GGA-PBE run on trigonal ordered Cd0.25Zn0.75S0.5Se0.5 (P3m1, #156), at 2 GPa (remark: doubtful) finished: relative permittivity εr (electronic contribution, averaged over directions) = 6.768